At the LDA level, YInGa2Al2Sb6 in Cm shows a formation enthalpy of -0.17 eV/atom.
At the PW91 level, B2NP in P-3m1 (remark: doubtful: it includes the strain energy of another functional's geometry) shows a formation enthalpy of 1.20 eV/atom.
According to LDA, PbSnSTe in #160 (remark: doubtful: the gap is so narrow that the bands may be crossed or inverted) has a calculated energy band gap of 0.08 eV.
According to revPBE, B$_{2}$S$_{2}$Te in #109 (uniaxial [110] strain of -1.2%) has a calculated smallest direct gap of 1.756 eV.